DFT results

crystal	space group	theory	result
Ba2 Bi4 Pd1 Pt1	Amm2, No. 38	r2SCAN+rVV10	field gradient Vzz (Pt) -3.32 ×10²¹ V/m²; field gradient's asymmetry (Pt) 0.11
Au1 Ru1 Y4	C2/c, No. 15	DFT-r2SCAN	field gradient Vzz (Au) 14.8 ×10²¹ V/m²; field gradient's asymmetry (Au) 0.90